First-principles data

aqueous oxidation of the Si-H bond of Si-H at a corner of a ten-atom cage cut from silicon and capped with H, as on a (111) face (a cluster model of silicon) by H2SO5, +3 explicit H2O, [preassociated etchant] = 1 M, one-step oxidation by PBE0-D3(BJ)/SMD//B3LYP-D4 (remark: this method missed its lab check; the change with temperature is unreliable; B3LYP-D4 and ωB97M-V disagree, so the saddle may be misplaced) → log10 k (Eyring, per bond, k in s⁻¹, 80 °C, 1 M preassociated etchant) -3.5, log10 k (Eyring, per bond, k in s⁻¹, 130 °C, 1 M preassociated etchant) -2.5
α-cristobalite SiO2(101) with 4.9 single silanols per nm², band of the O-H stretch of weakly hydrogen-bonded OH bonded to Si (the higher in wavenumber of 2 such; 2 modes per cell) at the reacting site before the step O-H* + SiMe3(NC4H8) → O-SiMe2(NC4H8)* + CH4, 1.6 nm² cell by rev-vdW-DF2 → mean bond distance of the stretching bonds 0.976 angstrom
elementary step Rh(cyclo[CCHCHCHCH])(ads) → Rh(ads) + cyclo[CCHCHCHCH](ads) on the Rh(100) surface by harmonic transition-state theory on optB88-vdW//rev-vdW-DF2 (remark: the same calculation in rev-vdW-DF2 missed its lab check on barriers; the saddle has no imaginary mode on a rigid slab) → log10 kb (s⁻¹ per site, unit coverages) at 300 °C 12.0
iridium(IV) oxide (space group P42/mnm, No. 136), vacancy-assisted Bi migration, substituting for Ir, as a complex with a vacant Ir site by PBEsol on r²SCAN geometries (remark: not checked against measurements; activation energies built on it missed their lab check) → activation energy for migration in the [001] direction 4.81 eV, upper bound on the migration barrier for three-dimensional diffusion 4.81 eV, energy of the highest solute–vacancy exchange transition state above the lowest-energy solute–vacancy pair 2.95 eV
ordered AlSb0.125As0.875 (space group F-43m, No. 216), point defect Se_As, ordered-alloy host, Wyckoff position 24g, coordinated by 4 Al atoms (mean bond length 2.47 Å) by r²SCAN with HSE06 band edges (remark: this method missed its lab check) → highest stable charge state 1 e, lowest stable charge state 0.00 e
gas-phase reaction Hf(MeCp)2(CH3)2 + Si(OH)(NH2)3 → Hf(OSi(NH2)3)(MeCp)2(CH3) + CH4, second reactant: a molecular model of a silanol on nitride; surface modeled: silicon nitride by transition-state theory with Eckart tunneling on PBE0-D3(BJ)//ωB97X-D3(BJ) (remark: not checked against measurements) → log₁₀ of the second-order rate constant (cm³ molecule⁻¹ s⁻¹) in the infinite-pressure limit at 100 °C -18.6, log₁₀ of the second-order rate constant (cm³ molecule⁻¹ s⁻¹) in the infinite-pressure limit at 200 °C -18.4, log₁₀ of the second-order rate constant (cm³ molecule⁻¹ s⁻¹) in the infinite-pressure limit at 300 °C -18.3, log₁₀ of the second-order rate constant (cm³ molecule⁻¹ s⁻¹) in the infinite-pressure limit at 400 °C -18.2
antipolar o-Hf0.5Zr0.5O2 (001) film (Pbca, freestanding, 6 cation layers thick), indexing cell: 10.0 × 5.2 × 5.1 Å, cation order: alternating Hf/Zr planes, adsorbates: none by r²SCAN+rVV10 (remark: not checked against measurements; it may have no barrier to the lower form; only metastable) → surface energy per unit area (mean of both faces) 2.13 J/m², ΔE_tot w.r.t. the bulk P21/c phase 604.0 meV per cation, E_rel with respect to the lowest minimum located for this film 57 meV per cation, magnitude of the vacuum-level step across the film 0.00 eV
the reaction SiH3CH3* → CH3* + SiH3* on Si-terminated tetragonal MoSi2(112) precovered with 4.0 PF3 per nm², 1.24 nm² cell by rev-vdW-DF2 (remark: this method missed its lab check on clean surfaces' barriers; the layer has a lower arrangement that the search missed; counts from the reactant's rearranged layer; the top may be too high, as its layer is in a higher form than the reactant's; the search may have missed a lower arrangement of the layer; the clean surface was searched harder than the layer; only an estimate, as no saddle converged; it binds differently on the clean surface) → ΔΔE_TS (covered − clean, each vs. gas phase) 0.63 eV
a-InZnO (In:Zn = 1:3), O atom (bonded to 2 In and 2 Zn; 3.19 Å from the defect) at an O vacancy with one H 3.5 Å away (charge -1; as H on metal; the missing O was bonded to 1 In and 3 Zn; the metals nearest to the vacant site are Zn at 1.5 Å, Zn at 2.0 Å, Zn at 2.1 Å, In at 2.1 Å and In at 3.5 Å) by HSE06 on r²SCAN geometries (remark: such values missed their lab check; a learned potential made the glass; it may ionize in a larger cell; metals trap two of the electrons, and in HSE06 such forms are almost never as stable as charge +1) → oxygen-17 quadrupolar coupling C_Q 3.04 MHz
hafnium(IV) oxide (space group Pca21, No. 29), point defect La_Hf, charge +1, spin 1, about C1 symmetry, nucleus: Hf with 7 O at 2.03 to 2.26 Å, 8.28 Å from the atom with the most spin by hybrid DFT (HSE06) (remark: a lower, rearranged state exists; the defect's images may have set the spin's place; the electron may be partly the host's own; the isotropic part lacks core polarization) → hafnium-177 hyperfine interaction tensor eigenvalue closest to zero 3.81 MHz, principal component of A(¹⁷⁷Hf) with the second-largest magnitude 3.91 MHz, principal component of A(¹⁷⁷Hf) with the largest absolute value 11.4 MHz
release of one mole of YbC10H12N gas from 1/2 mol of crystalline Yb2(C5H5)4(NH2)2, molecular crystal, space group I222 by r²SCAN+rVV10//rev-vdW-DF2 (remark: the same calculation in rev-vdW-DF2 missed its lab check on differences between like compounds) → magnitude of the static lattice energy (vibrations neglected) 216.0 kJ mol⁻¹, heat of sublimation at 298 K 207.7 kJ mol⁻¹
bare m-ZrO2(001) surface, ordered monolayer of the alcohol C12H26O (R-OH → RO* + H*, R = dodecyl, H* on a surface anion) by optB88-vdW on rev-vdW-DF2 geometries (remark: not checked against measurements; the surface may rebuild to a lower form; a small difference, which magnifies errors; at one density or more, includes a rearrangement of the surface) → differential reaction energy per molecule from 2.48 to 3.73 molecules/nm² (negative = favorable) -3.4 eV
H interstitial in the interfacial region of Al2O3 on In-terminated (001) InAs, 2.0 Å into the InAs from interface 2, the lower cation-terminated (001) face of InAs against Al2O3, bonded to 1 As at charge +1, bonded to 1 In at charge -1 by hybrid DFT (HSE06) (remark: one site in one model) → net spin moment of the cell at charge +1 0.00 μ_B, shortest bond length of the H atom, to As, charge state +1 1.509 angstrom, IAO partial charge on H (charge state +1) 0.03 e
bare Si(111), with adatoms and rest atoms (2×2), etch step CH2F2(g) → CH2F (on 1 Si) + F (on 1 Si) (CH2F2 breaking its C-F bond), 1.54 nm² cell by transition-state theory on HSE06-D3(BJ)//r²SCAN+rVV10 (remark: not checked against measurements) → log10 of the reaction rate per free site (s⁻¹) from the gas at 1 Torr and 25 °C -8.0, log10 of the reaction rate per free site (s⁻¹) from the gas at 1 Torr and 250 °C -3.8, log10 of the reaction rate per free site (s⁻¹) from the gas at 1 Torr and 600 °C -1.3, log10 k_ads→TS (s⁻¹) at 25 °C, adsorbed state as reactant -1.9, log10 k_ads→TS (s⁻¹) at 250 °C, adsorbed state as reactant 3.8, log10 k_ads→TS (s⁻¹) at 600 °C, adsorbed state as reactant 6.9
H on IrSi(011) (b < a < c), Si-terminated and precovered with 15.3 Si adatoms/nm², 1.57 nm² of surface per periodic cell by rev-vdW-DF2 (remark: the surface itself rearranges; the layer is metastable) → shortest adsorbate-to-substrate H–Si bond distance 1.50 angstrom
2H-WSe2 (space group P63/mmc), O on Se's site next to a vacancy of Se, 2H polytype, at the measured lattice, charge -1, Cs but nearly C3v symmetry, local vibrational mode: the highest of 3 by DFT (PBEsol) → harmonic vibrational frequency 554 1/cm
Ti at the Σ9 (114)[1-10] symmetric tilt boundary in body-centred cubic W, replacing W, 4.69 solute atoms per nm² by PBEsol + Landauer transport (remark: the same calculation in r2SCAN missed its lab check on pure metals' clean boundaries; may not be converged) → solute contribution to the specific grain boundary resistance 0.010 fΩ m², specific resistance 1.23 fΩ m², mean electron reflectance 54.0 %, Landauer conductance per unit area 0.4381 ×10¹⁵ S/m²
a-InGaO (In:Ga = 2:1), O atom (neighbours Ga at 1.88 Å (which has 5 O), Ga at 2.04 Å (5 O), In at 2.15 Å (6 O); 2.49 Å from the defect) at an O vacancy (charge 0; the missing O was bonded to 1 In and 2 Ga; nearest metals Ga at 2.0 Å, In at 2.1 Å, Ga at 2.3 Å, In at 2.4 Å and In at 3.2 Å) by r²SCAN with a full core hole (remark: such values missed their lab check; a learned potential made the glass) → shift in the O K-edge absorption threshold with respect to the same atom without the defect -0.29 eV, O K-edge absorption centroid shift relative to the same atom without the defect -0.19 eV
adsorbed AlH(CH3) on the Al-terminated (110) surface of Al3Ti at a preadsorbed Al coverage of 17.1 atoms nm⁻², 1.4 nm² of surface per periodic cell by rev-vdW-DF2 → Bader net charge Q_ads -0.29 e, adsorption-induced work function shift Δφ -0.01 eV, ω_max of the adsorbate (harmonic) 3016 1/cm
zinc-blende aluminum monophosphide, point defect Ar_i, using elemental reference phases for the atomic chemical potentials by rev-vdW-DF2 with HSE06 band edges (remark: a lower state may be missing; not checked against measurements) → E_form (EF at midgap) 5.05 eV, thermodynamically stable charge state at EF = E_VBM + Eg/2 0.00 e
ordered Sc0.125Al0.875N (space group Cm, No. 8), point defect Mn_i, ordered phase of the alloy by r²SCAN with HSE06 band edges (remark: a lower state may be missing) → highest stable charge state 4 e, lowest stable charge state -1 e
BCl3 adsorbed on AlN(10-10), with one F on each top Al and one H on each top N, coverage 1.08 per nm², intact by ωB97M-V//r²SCAN+rVV10 (remark: not checked against measurements; at best metastable, as a reacted form is lower in r2SCAN+rVV10) → Ead (negative values indicate attraction to the surface) -0.51 eV
Te-site-doped CdTe (F-43m) with 9.0×10²⁰ Br atoms per cm³ (6.25% of that sublattice), neutral dopants in a periodic supercell, lattice constants fixed at the undoped r2SCAN+rVV10 values, without SOC by DFT (r2SCAN) (remark: not checked against measurements) → M_rms·V_cell for dopant scattering of electrons (q = 0.96 Å⁻¹, states 1.06 eV from Ec) 79 eV Å³
orthorhombic Hf0.5Zr0.5O2 between W(001) electrodes with 6.0 more O per nm², W atom (bonded to 2 O at 2.05 to 2.07 Å and 6 W at 2.69 to 3.23 Å; bonded to the added O; in the electrode's outer plane that the polarization points towards) at interstitial O (1.9 Å into the orthorhombic Hf0.5Zr0.5O2 from the electrode's outer plane that the polarization points towards) in a stack by LAK ΔSCF on r²SCAN geometries (remark: atoms' shifts narrowly missed their lab check; one small model of the interface; the stack has a lower, rebuilt form; includes a wider rearrangement of the stack) → W 4f binding energy shift with respect to the same atom without the defect 0.40 eV